Calculated properties

first intermediate in the aqueous cleavage of the Zr-O bond of Zr(OSiH3)2(OH)-OSiH3 (a cluster model of a silicate of Zr) by HF with H3O⁺, 3 further explicit waters, etchant at 1 mol/L, its parts already together, a path on which the metal first binds the new group; at this point: with the bond whole and a new group other than water on the metal | ωB97M-V/SMD//B3LYP-D4 | Wiberg bond index of the Zr–O bond to the leaving group: 0.82 | IAO-derived charge of the zirconium center: 1.75 e | IAO atomic charge on the departing O atom: -0.93 e | bond order (Wiberg) of the new Zr–F linkage: 0.24
fourth transition state in the aqueous cleavage of the Zr-O bond of ZrF3-OZr(OH)3 (a cluster model of ZrO2) by H2O2 (keeping its O-O bond), 3 further explicit waters, etchant at 1 mol/L, a path on which the metal first binds the new group; at this point: Zr-O breaks | ωB97M-V/SMD//B3LYP-D4 | Wiberg bond index of the Zr–O bond to the leaving group: 0.09 | IAO-derived charge of the zirconium center: 1.85 e | IAO atomic charge on the departing O atom: -0.82 e